{"compound": "HfTiIr", "space_group": "Imma", "method": "r2SCAN meta-GGA", "formation energy [eV per atom]": -0.8}